With MACE-MPA-0 (machine-learned potential), we obtain for the (100) facet of TiZrO4 (I-4m2) (slab thickness = 5.8 Å) a surface energy of 0.6 J/m2.
With PBE, we obtain for the (111) surface of Ni3Ga (Pm-3m) (6.2 Å film) a surface energy of 1.6 J/m2.
With PET-OMat-S (machine-learned potential), we obtain for the (100) facet of NiTh (Pnma) (slab thickness = 6.9 Å) a surface energy of 1.4 J/m2.
With PBEsol, we obtain for the (010) facet of AlAuS3 (Cc) (slab thickness = 11.3 Å) a surface energy of 0.5 J/m2.